Simulation summary

formula & system & theory & remark & energy of the transition state relative to the gas-phase reactant [eV] \\
\hline
(CH3)2NNH2* → CH3N(CH2)NH2* + H* on Ru(0001) precovered with 2.9 CH2CHCH2/nm² & 1.02 nm² cell & r²SCAN+rVV10//rev-vdW-DF2 & the same calculation in rev-vdW-DF2 missed its lab check on clean surfaces' barriers; any barrier to entering the layer is left out & -0.84 \\
HCOOH(ads) → HCO(ads) + OH(ads) on Cp-precovered Ir(211) (1.6 (Cp) per nm²) & 1.82 nm² cell & rev-vdW-DF2 & this method missed its lab check on clean surfaces' barriers; any barrier to entering the layer is left out & -0.64 \\